| Crystal | Functional | Remark | Valence band step from the substrate to the film [eV] | Conduction band step from the substrate to the film [eV] |
|---|---|---|---|---|
| monoclinic ZrO2(11-1)/hexagonal CdSe(10-10) heterointerface | r²SCAN+rVV10 with HSE06 band edges | - | -2.27 | 1.47 |
| rhombohedral CaCN2(01-12)/rhombohedral CdCN2(01-12) heterointerface | r²SCAN+rVV10 with HSE06 band edges | - | -0.357 | 0.900 |
| cubic ZnS(110)/orthorhombic GdAlO3(001) heterointerface | r²SCAN+rVV10 with HSE06 band edges | 4f levels left out | 1.81 | -1.62 |
| Fm-3m NaBr(100) on Pnma LaAsTe(101) | r²SCAN+rVV10 with HSE06 band edges | - | -2.74 | 2.14 |
| cubic LiCl(100)/monoclinic In2Ge2O7(111) heterointerface, fit 2 | r²SCAN+rVV10 with HSE06 band edges | - | 0.765 | 4.78 |
| orthorhombic PbZrO3(001)/tetragonal SnF4(001) heterointerface | r²SCAN+rVV10 with HSE06 band edges | - | 4.80 | 2.79 |
| cubic LiF(100)/rhombohedral Cs2O(0001) heterointerface | r²SCAN+rVV10 with HSE06 band edges | - | -7.37 | 2.21 |
| cubic KF(100)/tetragonal AgInSe2(101) heterointerface | r²SCAN+rVV10 with HSE06 band edges | - | -2.96 | 4.56 |
| P63mc AlN(11-20) on Fm-3m Mg2Sn(111) | r²SCAN+rVV10 with HSE06 band edges | - | -3.38 | 2.23 |
| cubic CaS(100)/tetragonal ZnAl2Se4(001) heterointerface, fit 2 | r²SCAN+rVV10 with HSE06 band edges | - | -0.839 | -0.672 |
| F-43m CuCl(110) on F-43m BeSe(110) | r²SCAN+rVV10 with HSE06 band edges | - | -0.0430 | -1.02 |
| Fm-3m AgBr(100) on P-421m BaTe3(001) | r²SCAN+rVV10 with HSE06 band edges | - | 0.310 | 0.872 |